DFT results

Within r²SCAN, the (100) facet of Pt4Cu3 (space group #139) (4.1 Å thick) is found to have a work function of 4.97 eV. Within r²SCAN, the (001) facet of LaCoO3 (space group #62) (10.8 Å thick) is found to have a mean distance to the nearest neighbour of 1.984 Å, a distance between the film's outermost nuclei of 10.34 Å and a shortest distance between two atoms of 1.847 Å. Within HSE06, a neutral tellurium vacancy (V_{Te}) (site 1 of 2) in La4IrPdTe2 (space group #10) (32-atom simulation cell) is found to have a density of states within about 0.4 eV of the Fermi level of 0.527 states/eV per atom. Within r2SCAN+D3(BJ)-ATM, the (10-10) surface of Be3N2 (space group P63/mmc) (9.8 Å film) is found to have a surface energy of 2.10 J/m². Within PET-OMat-S (machine-learned potential), La3FeGa3Ge2 (space group P-62m) is found to have a bulk modulus of 65 GPa. Within r²SCAN, TiAl12 (space group #204) is found to have a volume of 16.9 Å³ per atom. A nickel-for-iron substitution (Ni_{Fe}) in Fe3Te8 (space group #148) (1 out of 9) was studied in HSE12, where its net spin moment of the cell equals 11.94 μB and its largest spin moment on one atom equals 2.248 μB. A neutral silver vacancy (V_{Ag}) (next to 4 Ag and 8 Al) in Ag4Al5 (space group #12) (27-atom simulation cell) was studied in v2-sregTM, where its density of states within about 0.4 eV of the Fermi level equals 0.312 states/eV per atom. A neutral calcium self-interstitial (Ca_{i}) in CaIn2Bi (space group #123) (32-atom simulation cell) was studied in vdW-DF-C09, where its density of states within about 0.4 eV of the Fermi level equals 0.422 states/eV per atom. Within HSE06, YPt2In (space group #11) (remark: doubtful: it includes the strain energy of another functional's geometry) is found to have a formation energy of -1.08 eV per atom. The (11-20) facet of KRuTeO6 (space group #149) (5.2 Å thick) was studied in PBEsol (remark: not the ground state; doubtful: the run may have ended in a false, metastable or unconverged electronic or spin state), where its density of states within about 0.2 eV of the Fermi level equals 0.622 states/eV per atom. A neutral Ta vacancy (site 1 of 2) in K2NaTa3O9 (space group P-3m1) (45-atom cell) was studied in r²SCAN, where its net spin moment of the cell equals 1 μB and its largest spin moment on one atom equals 0.162 μB. NaLiMnI3Br (space group #1) was studied in HSE06, where its hole mass (harmonic mean over directions) equals 1.224 m_e, its shear modulus (Hill average) equals 2.64 GPa, its Young's modulus (Hill average) equals 7.06 GPa, its largest spin moment on one atom equals 4.568 μB, its energy of mixing from NaLiMnI4 and NaLiMnBr4 in the I-4 structure equals 1.001 meV/atom and its Poisson's ratio (Hill average) equals 0.336. Within r²SCAN, the (110) facet of Ti3Cu2 (space group #139) (6.5 Å thick) is found to have a density of states within about 0.2 eV of the Fermi level of 0.933 states/eV per atom. Within r²SCAN, the (11-20) facet of TaMoN (space group #160) (5.9 Å thick) is found to have a mean distance to the nearest neighbour of 1.999 Å, a distance between the film's outermost nuclei of 4.893 Å and a shortest distance between two atoms of 1.894 Å. A neutral Mg-on-Ru antisite (4-fold site) in MgRu6As4 (space group P-6m2) (33-atom cell, from the pure elements) was studied in PBEsol, where its formation energy equals 0.02 eV. The (11-20) facet of Fe5Pt (space group #166) (5.8 Å thick) was studied in PBEsol+DMFT (remark: not the ground state), where its theoretical band gap equals 0.00 eV. The (100) facet of HfNb4N5 (space group #87) (3.5 Å thick) was studied in SevenNet-l3i5 (machine-learned potential), where its surface energy equals 1.41 J/m². Cd substituting for Al in a sheet of MgAl2Se4 (1 in 8) was studied in HSE06 (remark: doubtful: it includes the strain energy of another functional's geometry), where its substitution energy equals 1.93 eV. Within PBEsol, ZrNiSi (space group #139) is found to have an elastic constant C33 of 327.1 GPa, an elastic constant C44 of 101.5 GPa, a Poisson's ratio (Hill average) of 0.254, a longitudinal speed of sound in a polycrystal of 6.751 km/s, a transverse speed of sound in a polycrystal of 3.876 km/s and an elastic Debye temperature of 521.8 K. A hafnium-for-titanium substitution (Hf_{Ti}) in TiWAl6 (space group #12) (1 out of 6) was studied in SevenNet-l3i5 (machine-learned potential) (remark: doubtful: it relaxed to a cell whose proportions differ from the given one's by over 8%), where its substitution energy equals 0.10 eV. Hf5CoZn4 (space group P4/mmm) was studied in LDA (remark: doubtful: it includes the strain energy of another functional's geometry), where its formation energy equals -0.21 eV per atom. Within r²SCAN, ZrTi3Ni4Ge4 (space group P-43m) is found to have an electron effective mass of 0.88 electron masses. Within HSE06, S substituting for N (site 3 of 3) in AlB3N3As (space group Pm) (1 in 12) is found to have a density of states within about 0.4 eV of the Fermi level of 0.146 states/eV per atom.